Calculated properties

r2SCAN predicts that an In atom (with a share of the trapped electrons; neighbours O at 2.14, 2.14, 2.31 and 2.58 Å; H at 2.31 Å; nearest metal Zn at 2.60 Å; 2.27 Å from the defect) at an O vacancy holding one H (charge -1; as H on metal; the missing O was bonded to 1 In and 2 Ga; nearest metals Ga at 1.6 Å, In at 2.3 Å, Ga at 2.6 Å, Zn at 3.5 Å and Ga at 3.5 Å) in low-density a-InGaZnO4 (ρ = 5.53 g/cm³) (remark: a learned potential made the glass; metals trap two of the electrons, and in HSE06 such forms are almost never as stable as charge +1; includes a lasting rearrangement of the glass) has an increase in s-electron count within the atomic sphere relative to the same atom without the defect of 0.19.